We ran r²SCAN on tetragonal barium titanate in P4mm (tetragonal perovskite, (011)[100] shear, other stresses relaxed) (remark: in r2SCAN the structure is unstable, or nearly so, even before it's strained) and found that its strain normal to the shear plane at 1.4% shear strain is -0.4 %, its strain normal to the shear plane at 1.92% shear strain is -0.3 %, its strain normal to the shear plane at 2.4% shear strain is -0.3 %, its strain normal to the shear plane at 3.5% shear strain is -0.2 %, its strain normal to the shear plane at 7% shear strain is 0.2 % and its strain normal to the shear plane at 10.5% shear strain is 1.3 %.
When cubic indium oxide in Ia-3 (bixbyite structure, shear on (011) along [11-1], other stress components relaxed) is calculated with r²SCAN, the strain normal to the shear plane at 21% shear strain is -0.5 %, the strain normal to the shear plane at 24.5% shear strain is -0.3 % and the strain normal to the shear plane at 28% shear strain is 0.9 %.
When BAs in F-43m (under a constant hydrostatic pressure of 4 GPa, in shear on (111) along [11-2], other stresses relaxed, stress and strain counted from the hydrostatic state) is calculated with r²SCAN, the strain normal to the shear plane at 42% shear strain is 0.8 %, the strain normal to the shear plane at 45.5% shear strain is 0.8 %, the strain normal to the shear plane at 49% shear strain is 0.8 %, the strain normal to the shear plane at 52.5% shear strain is 0.8 % and the strain normal to the shear plane at 56% shear strain is 0.7 %.